crystal  symmetry  system  functional  remark  result
Fe5 Ni1  P4/mmm, no. 123  uniaxially strained by +3% along [001], zero transverse strain  LDA  not the ground state  total magnetic moment per atom 2.17 μ_B/atom
FeVF6  Fm-3m  -  GGA-PBEsol  not the ground state  max. atomic spin moment ms 3.751 μ_B
Ir1 Mo1 Si1  Imma, no. 74  -  MACE-MPA-0 (machine-learned potential)  without LO-TO splitting  highest-frequency Γ mode without LO–TO splitting 318 1/cm
AgGaSiSe4  I-4  -  r²SCAN  without LO-TO splitting  highest-frequency Γ mode without LO–TO splitting 408 1/cm
Ga2 Ge1 La4 Si5  C2, no. 5  -  r²SCAN  -  ΔEf -0.77 eV/atom
Hg2 Mg1 S6 Zn3  P3m1, no. 156  -  r2SCAN+D3(BJ)-ATM  -  ΔEf -0.85 eV/atom
O1 S5 Ti4  C2, no. 5  -  GGA-PBEsol  -  crystallographic density Dx 3.878 g/cm^3; average nearest-neighbor distance 2.226 angstrom; lattice constant a 5.726 angstrom; b 10.18 angstrom; length of lattice vector c 5.717 angstrom; angle between the a and c axes of the conventional cell 109.0 °
BiSbS2Br2  P-1  -  LDA  doubtful: it includes the strain energy of another functional's geometry  ΔEf -0.67 eV/atom